Computed values

compound, symmetry, method, formation energy [eV/atom]
Cd2Zn2S3Te, R3m, r²SCAN, -0.74